Computed values

r2SCAN+rVV10 gives a single Ag adatom on W(110) under 1.5% of biaxial compression (remark: this method missed its lab check on metal adatoms) an energy of adsorption from the free atom (negative for stable adsorption) of -3.155 eV.
PBEsol predicts that a single Mg adatom on Ta(110) (remark: the same calculation in r2SCAN+rVV10 missed its lab check on metal adatoms) has an energy of adsorption from the free atom (negative for stable adsorption) of -2.177 eV.